{"compound": "thermal ALD of RhAl on Al/Rh-terminated RhAl(110) from Rh(Me-amd)(CO)2, then Al(C2H5)3", "system": "doses: 10 Pa for 2 s then 100 Pa for 10 s, with 5 s purges, Me-amd: N,N'-dimethylacetamidinate", "method": "a mean-field microkinetic model on r²SCAN+rVV10//rev-vdW-DF2 (worse than guessing on published processes)", "remark": "this model missed its lab check; growth from the precursor alone may be false; the precursor already loosens a ligand as it lands; the model has no sink for the precursor's carbon, so any that stays limits growth; unlimited, CVD-like growth from an endless supply of gas, off the film's composition, with solid Al2O3 favoured", "net areal density of Al atoms added per cycle at 100 °C [atoms/nm²]": 0.00, "net areal density of Rh atoms added per cycle at 100 °C [atoms/nm²]": 0.84, "net areal density of Al atoms added per cycle at 200 °C [atoms/nm²]": 0.00, "net areal density of Rh atoms added per cycle at 200 °C [atoms/nm²]": 360}
{"compound": "thermal atomic layer deposition of NiAl from sequential pulses of Ni(Me-amd)2, Al(CH3)3 and H2 on the Al-terminated NiAl(100) surface", "system": "doses: 10 Pa for 2 s then 100 Pa for 10 s then 100 Pa for 10 s, with 5 s purges, Me-amd: N,N'-dimethylacetamidinate", "method": "a mean-field microkinetic model on optB88-vdW//rev-vdW-DF2 (worse than guessing on published processes)", "remark": "this model missed its lab check; growth from the precursor alone may be false; the precursor already loosens a ligand as it lands; the model has no sink for the precursor's carbon, so any that stays limits growth; unlimited, CVD-like growth from an endless supply of gas, off the film's composition, with solid C favoured", "net areal density of Al atoms added per cycle at 300 °C [atoms/nm²]": 8.7, "net areal density of Ni atoms added per cycle at 300 °C [atoms/nm²]": 1300}
{"compound": "Al3Ti film grown by thermal ALD from successive TiI4, Al(CH3)2Cl and H2 exposures, in that order, on Al-terminated Al3Ti(110)", "system": "doses: 10 Pa for 2 s then 100 Pa for 10 s then 100 Pa for 10 s, with 5 s purges", "method": "a mean-field microkinetic model on optB88-vdW//rev-vdW-DF2 (worse than guessing on published processes)", "remark": "this model missed its lab check; saturation is unsure, as dense layers rebuild the surface; no growth of Al3Ti, with solid TiC favoured; that may be false, as this functional puts deposition too far uphill; the outcome rests on a by-product's vapour pressure, which is very unsure", "net areal density of Al atoms added per cycle at 200 °C [atoms/nm²]": -0.027}
{"compound": "thermal ALD of CuAl2 on Al/Cu-terminated θ-CuAl2(101) from [Cu(iPr-amd)]2, then Al(CH3)2Cl, then H2", "system": "doses: 10 Pa for 2 s then 100 Pa for 10 s then 100 Pa for 10 s, with 5 s purges, iPr-amd: N,N'-diisopropylacetamidinate", "method": "a mean-field microkinetic model on r²SCAN+rVV10//rev-vdW-DF2 (worse than guessing on published processes)", "remark": "this model missed its lab check; growth from the precursor alone may be false; the precursor already loosens a ligand as it lands; the model has no sink for the precursor's carbon, so any that stays limits growth; saturation is unsure, as dense layers rebuild the surface; unlimited, CVD-like growth from an endless supply of gas, off the film's composition; the amount may depend on the film's assumed reach; the co-reactant alone keeps depositing its own metal", "net areal density of Al atoms added per cycle at 400 °C [atoms/nm²]": 3800, "net areal density of Cu atoms added per cycle at 400 °C [atoms/nm²]": 10000}
{"compound": "ZrF4/Al(CH3)3/H2 thermal ALD of ZrAl3 on Al-terminated D0₂₃ ZrAl3(110)", "system": "doses: 10 Pa for 2 s then 100 Pa for 10 s then 100 Pa for 10 s, with 5 s purges", "method": "a mean-field microkinetic model on RPBE//rev-vdW-DF2 (worse than guessing on published processes)", "remark": "this model missed its lab check; saturation is unsure, as dense layers rebuild the surface; no growth of ZrAl3, with solid C favoured; that may be false, as this functional puts deposition too far uphill; the co-reactant alone keeps depositing its own metal", "net areal density of Al atoms added per cycle at 300 °C [atoms/nm²]": 0.00, "net areal density of Zr atoms added per cycle at 300 °C [atoms/nm²]": 0.00}
{"compound": "thermal ALD of Ni2Al3 on Al-terminated Ni2Al3(10-11) from Ni(tmeda)Cl2, then AlH3(N(CH3)3)", "system": "doses: 10 Pa for 2 s then 100 Pa for 10 s, with 5 s purges, tmeda: tetramethylethylenediamine", "method": "a mean-field microkinetic model on optB88-vdW//rev-vdW-DF2 (worse than guessing on published processes)", "remark": "this model missed its lab check; the precursor already loosens a ligand as it lands; the model has no sink for the precursor's carbon, so any that stays limits growth; some by-products' volatility is assumed; unlimited, CVD-like growth from an endless supply of gas, off the film's composition, with solid C favoured; the amount may depend on the film's assumed reach; the co-reactant alone keeps depositing its own metal", "net areal density of Al atoms added per cycle at 300 °C [atoms/nm²]": 9.5e+06, "net areal density of Ni atoms added per cycle at 300 °C [atoms/nm²]": 30, "net areal density of Al atoms added per cycle at 400 °C [atoms/nm²]": 1.1e+07, "net areal density of Ni atoms added per cycle at 400 °C [atoms/nm²]": 30}
{"compound": "thermal ALD of CoAl on Al/Co-terminated CoAl(110) from Co(tmeda)Cl2, then AlH(CH3)2", "system": "doses: 10 Pa for 2 s then 100 Pa for 10 s, with 5 s purges, tmeda: tetramethylethylenediamine", "method": "a mean-field microkinetic model on rev-vdW-DF2 (worse than guessing on published processes)", "remark": "this model missed its lab check; the model has no sink for the precursor's carbon, so any that stays limits growth; the cycles deposit an excess of the co-reactant's metal, with solid C favoured; the co-reactant alone keeps depositing its own metal", "net areal density of Al atoms added per cycle at 200 °C [atoms/nm²]": 3.1, "net areal density of Co atoms added per cycle at 200 °C [atoms/nm²]": 0.00, "net areal density of Al atoms added per cycle at 300 °C [atoms/nm²]": 520, "net areal density of Co atoms added per cycle at 300 °C [atoms/nm²]": 0.00, "net areal density of Al atoms added per cycle at 400 °C [atoms/nm²]": 21000, "net areal density of Co atoms added per cycle at 400 °C [atoms/nm²]": 0.00}
{"compound": "thermal ALD of CuAl on Al/Cu-terminated η2-CuAl(001) (axes b < c < a) from Cu(acac)2, then Al(C2H5)3", "system": "doses: 10 Pa for 2 s then 100 Pa for 10 s, with 5 s purges, acac: acetylacetonate", "method": "a mean-field microkinetic model on r²SCAN+rVV10//rev-vdW-DF2 (worse than guessing on published processes)", "remark": "this model missed its lab check; growth from the precursor alone may be false; the precursor already loosens a ligand as it lands; the model has no sink for the precursor's carbon, so any that stays limits growth; saturation is unsure, as dense layers rebuild the surface; no growth of CuAl, with solid Al2O3 favoured; that may be false, as this functional puts deposition too far uphill; the co-reactant alone keeps depositing its own metal; not yet steady", "net areal density of Al atoms added per cycle at 200 °C [atoms/nm²]": 0.00, "net areal density of Cu atoms added per cycle at 200 °C [atoms/nm²]": 0.00}